[r2SCAN] 4H-CSi, substitutional Ge impurity at the Si site, 4H polytype, charge 0, on the Si site with 4 C at 1.89 to 1.90 Å, atom: C with 3 Si at 1.87 to 1.88 Å and 1 Ge at 1.96 Å, 2.0 Å from the defect: Bader charge of C (ground state) = -2.47 e, change in the Bader charge of C (from the perfect crystal) = 0.30 e
[unimolecular rate theory on ωB97M-V//PBE0-D3(BJ)] gaseous HfI4, 10 Pa in 100 Pa of N2 (remark: this method missed its lab check on main-group rates): log10 of an upper bound on the total one-step unimolecular decomposition rate in s⁻¹ (100 °C) = -29.7, log10 of an upper bound on the total one-step unimolecular decomposition rate in s⁻¹ (200 °C) = -20.1, log10 of an upper bound on the total one-step unimolecular decomposition rate in s⁻¹ (300 °C) = -14.1, log10 of an upper bound on the total one-step unimolecular decomposition rate in s⁻¹ (400 °C) = -10.0, temperature at which an upper bound on the total one-step unimolecular decomposition rate reaches 0.01 s⁻¹ = 785 °C
[a collision-limit estimate on ωB97M(2)//PBE0-D3(BJ)] gas-phase reaction GeF3Cl → GeF2Cl + F (remark: not checked against measurements): log10 of an upper bound on the high-pressure rate constant in s⁻¹ (200 °C) = -38.7, log10 of an upper bound on the high-pressure rate constant in s⁻¹ (300 °C) = -28.8, log10 of an upper bound on the high-pressure rate constant in s⁻¹ (400 °C) = -21.9
[HSE06 on r²SCAN geometries] amorphous oxide with a metal composition of In:Ga:Zn = 1:1:2, Ga atom (neighbours O at 1.79, 1.81 and 1.82 Å; nearest metal In at 2.85 Å; 1.85 Å from the defect) with the most spin in its sphere at an O vacancy (charge +1; the missing O was bonded to 1 In and 2 Ga; nearest metals Ga at 1.8 Å, In at 2.3 Å, Ga at 3.0 Å, Zn at 3.1 Å and Ga at 3.4 Å) (remark: a learned potential made the glass; it may ionize in a larger cell; this form is never the stable one in HSE06): net s spin on the atom (in its PAW sphere) = 0.060 electrons, net p spin on the atom (in its PAW sphere) = 0.071 electrons, net d spin on the atom (in its PAW sphere) = 0.014 electrons